Computed values

orthorhombic TiPr2O5 [Pnma] (element: O, site: O2) was studied in BSE on r2SCAN, where its depth of the O K edge's first peak under the conduction band by the Bethe-Salpeter equation equals 1.1 eV and its linear dichroism of the O K edge equals 1.92 Mb.